DFT (PBE) predicts that RuIrSi4 [R-3m] (remark: doubtful) has a density of states within about 0.2 eV of the Fermi level of 0.550 states/eV per atom.
DFT (PBE) gives ordered Cd0.5Hg0.5S0.75Te0.25 [P3m1] (remark: doubtful) an energy of formation of -0.30 eV/atom.
RPBE predicts that ordered Ba0.5Ca0.5Hf0.5Ti0.5O3 [F-43m] has a lowest optical phonon at the zone centre (negative if imaginary) of -145.9 cm⁻¹.
hybrid DFT (HSE06) predicts that ordered Hg0.5Zn0.5S [P3m1] has a theoretical band gap of 1.06 eV.
DFT (PBE) predicts that hcp Cu (+3% uniaxial strain along [11-20], other dimensions held) has a density of states within about 0.2 eV of the Fermi level of 0.334 states/eV per atom, a mean Fermi velocity of 9.599 10⁵ m/s, an energy relative to the unstrained cell of 5.755 meV/atom and a uniaxial stress, positive in tension of 5.367 GPa.
r2SCAN+SOC predicts that SnPb3 [P3m1] (remark: doubtful) has a density of states at the Fermi level of 0.229 states/eV per atom.
MACE-MPA-0 (machine-learned potential) predicts that Cd3SSe2 [Cm] (-0.5% uniaxial strain along [001]) has an energy relative to the unstrained cell of 0.129 meV/atom and a uniaxial stress, positive in tension of -0.288 GPa.
DFT (PBEsol) gives KAs4O6I [P6/mmm] a shear modulus (Hill average) of 15.87 GPa, a Young's modulus (Hill average) of 41.71 GPa, an elastic constant C11 of 145.1 GPa, an elastic constant C12 of 52.15 GPa and an elastic constant C13 of 8.44 GPa.